crystal  symmetry  case  method  remark  result
PdTa2S4Se2  Cm  -  optB88-vdW  doubtful: it includes the strain energy of another functional's geometry  ΔHf -0.93 eV per atom
ZrHf2CN2  Imm2  -  SevenNet-0 (machine-learned potential)  without LO-TO splitting  highest Γ-point phonon frequency 537 1/cm
Fe6CoPdNi2 intermetallic  P4mm  iron-site gallium (site 6 of 6), Ga doping level: 16.7%  r2SCAN  -  DOS within ~0.4 eV of EF 0.653 states/eV per atom; spin polarization P close to the Fermi level -56.31 %; cell spin magnetic moment 17.96 Bohr magnetons; highest spin magnetic moment among all atomic sites 3.124 Bohr magnetons
L10 titanium monoaluminide  -  (110) facet, 4.0 Å thick film  r2SCAN  -  DOS within ~0.2 eV of EF 1.998 states/eV per atom